- H-transfer step from adsorbed CH3C(O)2CHC(CH)O to the Mo(110) surface, CH3C(O)2CHC(CH)O* → CH3C(O)2CHC(C)O* + H*: r²SCAN+rVV10//rev-vdW-DF2 (remark: not checked against measurements) reaction energy at infinite separation of the adsorbed species -0.39 eV
- perovskite-phase SrTiO3 with 2 scandium substituted for titanium and 1 oxygen vacancy for every 8 formula units, lowest-energy configuration found, zero stress, space group Pm, pseudocubic axes with a ≤ b ≤ c: LDA (remark: the same calculation in r2SCAN+rVV10 missed its lab check; the cell is polar, so this may be a frozen ferroelectric's response; its symmetry isn't settled; omits the quantum motion that keeps real SrTiO3 non-polar) a-axis soft-mode frequency 71 cm-1, soft-mode frequency along the b axis 20 cm-1, soft-mode frequency along the c axis 84 cm-1, fractional soft-mode contribution to ε_ion along a 0.69, soft-mode dielectric strength normalised to the sum over all polar phonons (E ∥ b) 0.69, relative contribution of the soft mode to the lattice dielectric constant along c 0.21
- CH3 adsorbed on bare Rh(111), coverage 1.01 per nm², intact: vdW-DF2 (remark: the same calculation in r2SCAN+rVV10 missed its lab check) adsorption energy, negative when adsorption is favourable -1.65 eV
- the reactant complex of the gas-phase reaction RuCp2 + Si(OH)3(Si(OH)3) → Ru(Si(OH)3)Cp + Si(OH)3(cyclo[CHCHCHCHCH]), singlet; second reactant: a molecular model of an oxygen vacancy, which is an Si-Si bond; surface modeled: silica: ωB97X-D3(BJ) Si–C distance (bond formed in the reaction) 3.72 angstrom, bond order (Mayer) of the Si–C bond formed on going from reactants to products 0.00
- a stack of WSe2, MoSe2 and WSe2 (bottom to top) in AbA BcB CaC stacking, sites lettered from the bottom, anions in capitals, strained to a common lattice: rev-vdW-DF2 with spin-orbit coupling (remark: not checked against measurements) valence-band maximum (VBM) at K vs. vacuum above the slab -5.085 eV, contribution of layer 1 from the bottom to the valence band maximum 0.00 %, contribution of layer 2 from the bottom to the valence band maximum 1 %, contribution of layer 3 from the bottom to the valence band maximum 99 %, conduction band minimum at 0.56 of the way along Γ–K relative to the top vacuum level -4.194 eV, share of the CBM partial charge density in layer 1 from the bottom 30 %
- amorphous In-Ga-Zn oxide (In:Ga:Zn = 1:1:4), O atom (bonded to 2 Ga and 1 Zn; 2.84 Å from the defect) at interstitial H (charge -1; as a hydroxyl; nearest metals Zn at 2.5 Å, In at 2.5 Å, Zn at 2.6 Å, Zn at 2.6 Å and In at 2.7 Å): LAK on r²SCAN geometries (remark: such values missed their lab check; a learned potential made the glass; it may ionize in a larger cell; metals trap two of the electrons, and in HSE06 such forms are almost never as stable as charge +1; includes a lasting rearrangement of the glass) ¹⁷O QCC (C_Q) 5.27 MHz
- reduced-density amorphous InGaZnO4 (ρ = 5.24 g cm⁻³), O atom (neighbours Ga at 1.85 Å (which has 4 O), Ga at 1.88 Å (4 O), In at 2.23 Å (5 O); 2.75 Å from the defect) at interstitial H (charge -1; as H on metal; nearest metals In at 1.7 Å, Ga at 2.7 Å, Zn at 3.0 Å, Zn at 3.3 Å and Ga at 3.5 Å): HSE06 ΔSCF on r²SCAN geometries (remark: not checked against measurements; a learned potential made the glass; usually not the lowest form at this charge; without the cell's charged background, about 0.2 eV higher per unit of positive charge) O 1s BE shift vs. mean O BE of the defect-free film 0.49 eV
- OH-terminated a-WO3 (4.1 OH/nm²) as a model for tungsten native oxide, reaction O-H* + HfCl4 → O-HfCl3* + HCl, 1.46 nm² periodic slab, gas held at 10 Pa: transition-state theory on r²SCAN+rVV10 (remark: this method missed its lab check on sticking probabilities; one patch of a glass that a learned potential made) activation energy of the reaction from the adsorbed state, from the local Arrhenius slope at 250 °C 0.36 eV, log10(A / s⁻¹) for the reaction from the adsorbed state at 250 °C 12.6, lg(k/s⁻¹) for the reaction starting from the adsorbed state, 250 °C 9.2, log k_b (base 10, backward reaction, s⁻¹) at 250 °C 11.0, log10 of the probability of reaction per gas-surface collision at 250 °C 0.0
- β-Si3N4(0001) (6.0 NH2/nm², 6.0 NH/nm²), N atom (in AlCl2H5HfN3; bonded to 2 H and Hf) of the adsorbed product of the step Hf-N-H* + AlCl3 → Hf-N-AlCl2* + HCl (earlier: HfCl4 binds at N-H and loses Cl as HCl, then NH3 replaces the grafted group's Cl with NH2, releasing HCl (three times)), surface concentration Γ = 0.67 nm⁻²: PBEsol ΔSCF on r²SCAN+rVV10 geometries (remark: not checked against measurements; the product may have lower forms) nitrogen 1s core-electron binding energy shift (ΔCEBE) from N bonded to 3 H in gaseous NH3 -4.67 eV
- gaseous TaH2Cl3, name: trichlorodihydridotantalum: r²SCAN-D4//ωB97X-D3(BJ) (remark: not checked against measurements) VIE 10.25 eV, AIE (cation rearranges) 8.39 eV, electron affinity (vertical) 1.37 eV, electron affinity (adiabatic) 1.66 eV, vertical detachment energy of the anion 1.97 eV
- gas-phase reaction GeCl3(OtBu) → GeCl2(OtBu) + Cl: ωB97M-V//PBE0-D3(BJ) bond dissociation energy at 298 K (as an enthalpy) 376.4 kJ/mol, ΔG (298 K, 1 bar) 333 kJ/mol, ΔG (500 K, 1 bar) 304 kJ/mol, ΔG (700 K, 1 bar) 275 kJ/mol
- WF + Cl⁻ channel of DEA to gaseous WFCl: PBE0-D3(BJ)//ωB97X-D3(BJ) (remark: not checked against measurements; includes a large, rough spin-orbit shift; a ground state's spin is unsure) thermochemical threshold at 0 K 1.05 eV
- amorphous SiO2 surface carrying 4.1 × 10¹⁴ OH/cm², band of the bend of OH bonded to Si (mixed with the Si-O stretch of OH bonded to Si; motion of the slab's own bonds; the 3rd highest in wavenumber of 3 such; one mode per cell) at the reacting site before the step O-H* + Si(nPr)(OMe)3 → O-Si(nPr)(OMe)2* + MeOH, slab model with a cell area of 1.5 nm²: PBEsol (remark: not checked against measurements; one small patch, and a learned potential made the glass; less sure, as it couples to atoms that were held; rough, from few k-points) infrared band strength per cell, summed over the two in-plane axes 360 km/mol
- a free-standing (-101) film of 12 cation layers cut from monoclinic (P21/c) HfO2, bare: PBEsol on r²SCAN+rVV10 geometries (remark: not checked against measurements) surface energy (mean of both faces) 1.5 J m⁻², ΔE_tot w.r.t. the bulk P21/c phase 269.5 meV per cation, magnitude of the vacuum-level offset between the two faces 0.00 eV
- La,Si-codoped polar orthorhombic (Pca2_1) Hf0.5Zr0.5O2 with La on 12.5% and Si on 6.25% of the cation sites and compensating vacancies on 3.12% of the O sites, stress-free, one Hf13Zr13La4Si2O62 SQS, monodomain, 1 = long axis, 3 = polarization direction with fluorite as the nonpolar reference: LDA (remark: not checked against measurements) piezoelectric strain coefficient d31 1.6 pm/V, piezoelectric strain coefficient d32 -5.3 pm/V, piezoelectric strain coefficient d15 10.7 pm/V, piezoelectric strain coefficient d24 16.1 pm/V
- aluminium [Fm-3m], stretched along [221], otherwise unconstrained: PBEsol true tensile stress at 15% strain 5.70 GPa, true tensile stress at 17.5% strain 4.93 GPa
- Mo–O bond breaking mediated by two HF in the MoO3 model compound MoO2(OH)-OMoO2OH in water, via initial addition of the incoming ligand to the metal, 1 M etchant as a preformed complex, 3 added explicit waters: ωB97M-V/C-PCM//B3LYP-D4 (remark: this method missed its lab check; in ωB97M-V/SMD it lies below a neighboring minimum, so is no barrier from that side; includes the metal's uptake of water; the metal may hold too few waters; forms with a further bridge, which can be much lower, were left out) G_rel of the 4th TS (Mo–O bond-breaking step, 25 °C, separated reactants as reference) -10.3 kJ/mol
- periclase (magnesia), Re_Mg: r²SCAN with HSE06 band edges (remark: spin-orbit coupling matters here, and is left out; less sure for a partly filled d or f shell; an unsure finite-size correction; the carriers may be the host's own; a charge may not be stable; the host's gap may be too narrow) (4+/3+) transition level above the valence band 0.40 eV, (4+/3+) transition level below the conduction band 6.13 eV
- Si(100)-(2×1) surface made up of H–Si–Si–NH2 dimers with all NH2 groups on one side of the row, band of the antisymmetric N-H stretch of NH2 bonded to Si (3 modes per cell) at the reacting site before the step N-H* + SiMe3(NMe2) → N-SiMe3* + HNMe2, slab model with a cell area of 1.2 nm²: r²SCAN+rVV10 d_avg of the bonds involved in the stretching mode 1.013 angstrom, interatomic force constant along the bond axis, from the Cartesian Hessian 41.3 eV/Å²
- amorphous In-Ga-Zn-O (In:Ga:Zn = 3:1:1), H atom (of a hydroxyl; nearest O at 0.973 and 2.11 Å; its O has Zn at 2.01 Å (which has 4 O), In at 2.13 Å (6 O), In at 2.63 Å (5 O)) at interstitial H (charge -1; as a hydroxyl; nearest metals In at 2.5 Å, Zn at 2.7 Å, In at 2.7 Å, In at 2.8 Å and In at 3.1 Å): HSE06 on r²SCAN geometries (remark: such values missed their lab check, which had only other elements; a learned potential made the glass; it may ionize in a larger cell; metals trap two of the electrons, and in HSE06 such forms are almost never as stable as charge +1; includes a lasting rearrangement of the glass) electric quadrupole coupling constant C_Q of the ²H nucleus 0.278 MHz, electric field gradient asymmetry parameter 0.09
- diamond-cubic Ge [Fd-3m], vacancy of Ge next to interstitial F, net spin 0 μB at charge +1 and 1 μB at charge 0: HISS (remark: the carrier changes its orbital on the way; such barriers missed their lab check, and real ones can be far lower) Marcus-theory energy barrier to electron capture, initial charge +1 0.69 eV, classical barrier for hole capture at charge state 0 (configuration-coordinate diagram) 0.00 eV, Marcus-theory energy barrier to hole capture, initial charge 0 0.00 eV
- ZrO2 in the polar orthorhombic Pca2_1 phase, (011) film, ε_xx = ε_yy = 0%: r²SCAN+rVV10 effective CN of Zr 6.8, average bond distance of Zr to its bonded neighbors 2.147 angstrom, effective CN of O 3.4, average bond distance of O to its bonded neighbors 2.145 angstrom
- bare (10-10)-oriented AlN surface, ordered monolayer of the thiol C8H18S (R-SH → RS* + H*, R = octyl, H* on a surface anion): optB88-vdW on rev-vdW-DF2 geometries (remark: not checked against measurements; a small difference, which magnifies errors) ΔE per added molecule (2.59 → 3.24 molecules/nm², ΔE < 0 favorable) -4.1 eV, ΔE per added molecule (3.24 → 4.32 molecules/nm², ΔE < 0 favorable) -3.6 eV
- LaF3(0001), reaction La(THF)* + 3 F* → La vacancy + LaF3(THF)(g) at a top La atom (originally bonded to 9 F), 1.33 nm² cell: rev-vdW-DF2//r²SCAN+rVV10 (remark: not checked against measurements) energy cost of releasing the etch product from the surface into the gas phase 5.16 eV